formula & symmetry & system & functional & result \\
\hline
Pb3GeSn2 & No. 44 & - & DFT (PBE) & volume 38 Å³/atom \\
CoPt3GeSi3 & No. 6 & (010) biaxial strain, ε = +2% & DFT (PBE) & unit-cell parameter a 5.618 Å; b 3.486 Å; lattice constant c 6.125 Å; ρ_calc 11.09 g/cm3; mean NN distance 2.397 Å; shortest bond length from Ge to its first coordination sphere 2.385 Å \\
PbSi5N8 & No. 166 & (0001) biaxial strain, ε = +4.5% & DFT (PBEsol) & lattice strain Δd/d_0 of the (0001) planes -1.691 % \\
ScTi3N4 & No. 221 & - & PET-OMAD-S (machine-learned potential) & enthalpy of formation -2.0 eV per atom \\